DFT results

- Ta2Si [I4/mcm], (001) top surface, current in that plane and perpendicular to [100], single crystal with fully diffuse surfaces: r2SCAN + a Boltzmann size-effect model (remark: not checked against measurements; its bulk resistivity comes from a calculation that missed its lab check) resistivity at 295 K for a film thickness of 5 nm 64.5 uOhm cm, resistivity at 295 K for a film thickness of 10 nm 53.3 uOhm cm, resistivity at 295 K for a film thickness of 20 nm 47.8 uOhm cm
- isolated C⁰–Ga⁰ atom pair, lowest electronic state found, classical scattering, repulsive part of the potential, vs. center-of-mass energy: scalar-relativistic Hartree-Fock (remark: not checked against measurements) transport cross section at 100 eV 2.16 Å², transport cross section at 300 eV 1.16 Å², transport cross section at 1000 eV 0.548 Å², transport cross section at 3000 eV 0.226 Å²
- elementary step AlCl3* + * → AlCl2* + Cl* on Mo(111): non-spin-polarized r2SCAN+rVV10//rev-vdW-DF2 in VASP (remark: the same calculation in rev-vdW-DF2 missed its lab check; these minima needn't be the lowest) forward barrier height from the neighbouring reactant-side minimum to the transition state 0.298 eV, intrinsic reverse barrier from the local minimum adjoining the transition state on the product side 0.300 eV
- polar orthorhombic (Pca21) HfO2 with La on 12.5% of the cation sites and compensating vacancies on 3.12% of the O sites, (111) film at 0% biaxial strain, one quasi-random Hf28La4O62 cell, single domain, axis 1 the long one and 3 along the polarization as counted from fluorite: PBEsol (remark: not checked against measurements) stiffness tensor element c44 71 GPa, stiffness tensor element c55 59 GPa, stiffness tensor element c66 83 GPa
- MoOCl4 on Ru(0001) bearing a (2×2) quarter layer of O at hcp sites, molecularly adsorbed at 0.99 per nm²: r2SCAN+rVV10 (remark: at best metastable, as a reacted form is lower in r2SCAN+rVV10) net charge of the adsorbed species by Bader partitioning -0.66 e, work function change upon adsorption 0.74 eV
- gas-phase ion-pair formation e⁻ + Zr(CH2SiMe3)Cl3 → Zr(CH2SiMe3)Cl2⁺ (rearranged) + Cl⁻ + e⁻: PBE0-D3(BJ)//ωB97X-D3(BJ) (remark: not checked against measurements) thermodynamic energy threshold E_thr at 0 K 7.43 eV
- monoclinic HfO2, hafnium-site silicon adjacent to the oxygen vacancy, charge -1, spin 1/2, on the O site with 3 Hf at a mean 2.08 Å, about C1 symmetry, nucleus: Hf with 6 O at 2.02 to 2.27 Å and 1 Si at 2.75 Å, 2.75 Å from the atom with the most spin: HSE06 (remark: the isotropic part lacks core polarization) principal component of A(¹⁷⁷Hf) with the smallest absolute value 32.0 MHz, hafnium-177 hyperfine interaction tensor eigenvalue with the middle absolute value 37.9 MHz, hafnium-177 hyperfine interaction tensor eigenvalue farthest from zero 59.5 MHz
- bare W(110) surface, reaction Hf(NMe2)4 → Hf(NMe2)3* + NMe2* (dissociative adsorption), A = 1.13 nm² per surface cell: r2SCAN+rVV10 transition-state interatomic distance of the Hf–N bond broken in the reaction 2.45 Å, ν_i(TS), lower bound 65 cm^-1
- reaction Co(acac)2* → Co(acac)* + acac* on Si-terminated CoSi2(111), acac: acetylacetonate: RPBE//rev-vdW-DF2 (remark: DFT didn't follow the whole path; the reactant is unbound in this method, so this means little) reaction barrier measured from the adsorbed reactant 0.35 eV
- tin adatom on a free-standing trigonal-prismatic (2H) MoS2 monolayer: r2SCAN+rVV10+SOC (remark: such values missed their lab check) (+/2+) CTL above the VBM -0.12 eV, (+/2+) CTL below the CBM 1.85 eV, ε(+2/+1) vs. vacuum -6.24 eV, (0/+) CTL above the VBM 0.97 eV, (0/+) CTL below the CBM 0.76 eV, ε(+1/0) vs. vacuum -5.15 eV
- gas-phase dissociative ionization e⁻ + Ti(NEtMe)2 → Ti(NEtMe) + NEtMe⁺ (rearranged) + 2 e⁻: ωB97M-V//ωB97X-D3(BJ) (remark: not checked against measurements; a ground state's spin is unsure) thermodynamic energy threshold E_thr at 0 K 8.68 eV
- the gas-phase dissociative ionization e⁻ + GeMe3(OiPr) → GeMe3⁺ + OiPr + 2 e⁻: r2SCAN-D4//ωB97X-D3(BJ) (remark: not checked against measurements) thermodynamic energy threshold E_thr at 0 K 10.18 eV
- methylated amorphous SiO2 (a model of SiOCH), with 2.8 Si-CH3 and 1.4 OH per nm², reaction O-[C3H9Si]* + Ru(dmpd)2 → O-Ru(dmpd)* + [C3H9Si]dmpd (Ru(dmpd)2 = bis(2,4-dimethylpentadienyl)ruthenium) at a full inhibitor layer of (dimethylamino)trimethylsilane (bound by SiMe3(NMe2) + H* → SiC3H9* + C2H7N; 0.7 per nm²), 1.45 nm² cell, gas at 10 Pa: transition-state theory on optB88-vdW//r2SCAN+rVV10 (remark: not checked against measurements; from a constrained structure, not a true saddle; one patch of a glass that a learned potential made; the slab may have a lower form; with estimated vibrations) log10 of the rate constant from the adsorbed state in s⁻¹ at 250 °C -13.9
- isolated Te⁰–W⁰ atom pair, lowest-energy state found, with respect to the isolated atoms: scalar-relativistic Hartree-Fock (remark: not checked against measurements; lacks spin-orbit coupling, which matters here) interaction energy at a separation of 1.1 Å 202.9 eV, interaction energy at a separation of 1.2 Å 135.7 eV, interaction energy at a separation of 1.3 Å 92.25 eV, interaction energy at a separation of 1.4 Å 62.55 eV, interaction energy at a separation of 1.5 Å 42.26 eV, interaction energy at a separation of 1.6 Å 28.34 eV
- the gas-phase dissociative electron attachment e⁻ + AcOMe → OAc⁻ + CH3, parent molecule: methyl acetate: r2SCAN-D4//ωB97X-D3(BJ) (remark: not checked against measurements) thermodynamic energy threshold E_thr at 0 K 0.33 eV
- 4H hexagonal CdSnO3, stress-free: PBEsol (remark: not checked against measurements; the 4H hexagonal cell's phonons weren't tested) energy difference ΔE relative to the perovskite structure 276.9 meV per formula unit
- tetragonal-phase (P4mm) PbTiO3(001) with SrO-terminated SrRuO3(001) top and bottom contacts shorted together, single-domain TiO2-terminated slab, 21 cation layers thick, cubic perovskite SrRuO3 constrained to the slab's in-plane lattice, abrupt contacts: r2SCAN+rVV10 (remark: not checked against measurements) minimum in-plane principal strain applied to the electrode to match the film (positive for tension) -1.0 %, higher principal epitaxial strain of the electrode on the film (tensile positive) -1.0 %
- diamond (C): r2SCAN + Boltzmann transport (3- and 4-phonon scattering) (remark: only informally compared with measurements) isotopically pure lattice thermal conductivity at room temperature 3310 W/mK
- amorphous oxide of In and Zn in the atomic ratio 1:3, random atom, defectless: LAK ΔSCF on r2SCAN geometries (remark: not checked against measurements; a learned potential made the glass) average In 3d chemical shift from the mean indium binding energy in the defect-free film (8 sites) 0.01 eV, lowest In 3d core-level shift among 8 sites, relative to the mean In 3d binding energy of the defect-free film -0.29 eV, In 3d chemical shift with respect to the average In 3d binding energy in the defect-free film, highest of 8 sites 0.27 eV, intersite spread in the chemical shift of the In 3d photoelectron binding energy (1σ, 8 sites) 0.18 eV, site-averaged In 3d CLS in 5-fold oxygen coordination (3 sites, site BE minus mean In BE in the defect-free film) -0.06 eV, site-averaged In 3d CLS in 6-fold oxygen coordination (5 sites, site BE minus mean In BE in the defect-free film) 0.06 eV
- an adlayer of acac on Si-terminated PtSi(011) (axes b < a < c), 1.58 nm² cell, acac: acetylacetonate: RPBE//rev-vdW-DF2 (remark: not checked against measurements; lies above a mixture of thinner and denser layers in rev-vdW-DF2) ΔE_f per adsorbate at θ = 3.2 nm⁻² (ref. CH4(g), H2O(g), H2(g)) 5.68 eV
- polar o-Hf0.5Zr0.5O2 with 6.25% of the cations replaced by Y and 1.56% of the O sites left vacant as compensation, (111)-oriented film at +1% epitaxial strain, biaxial, one Hf15Zr15Y2O63 special quasirandom structure, uniform switching in which polar layers become spacers and vice versa: PBEsol (remark: the same calculation in r2SCAN+rVV10 missed its lab check; real films switch at far lower fields) intrinsic coercive field from the maximum slope of the switching path, forward 9.2 MV/cm, E_c,int from the path's maximum slope, backward direction 7.2 MV/cm
- amorphous In-Ga-Zn oxide (In:Ga:Zn = 2:1:2), Zn atom (bonded to 4 O at 1.94 to 2.11 Å), defect-free, quenched sample 3: HSE06 on r2SCAN geometries (remark: such values missed their lab check; a learned potential made the glass) ⁶⁷Zn quadrupole coupling constant (C_Q) -23.8 MHz
- surface step AlI3* + CuCl* → AlClI3* + Cu* on the aluminum-terminated (001) face of θ-CuAl2: RPBE//rev-vdW-DF2 (remark: this method puts whole depositions too far uphill; an adsorbate has partly split; the surface itself rearranges) surface reaction energy ΔE, each adsorbate in its own cell 0.43 eV
- amorphous SiO2 with one OH group per six Si atoms (Si36O75H6 model), reaction Si-O + NH3 → Si-NH2 + H-O of one molecule with one Si-O bond, minimum over the sampled bonds of this type: PBE0-D3(BJ) on r2SCAN+rVV10 geometries (remark: barely checked against measurements; the glass is a bond-switching model; probably about 0.2 eV too low, to judge by coupled cluster on molecules) reaction barrier measured from the free molecule and the empty glass 0.24 eV